DFT results

With r2SCAN meta-GGA, we obtain for Rb2Pt(OH)6 (R-3) a cohesion energy calculated with SO coupling of 3.72 eV/atom.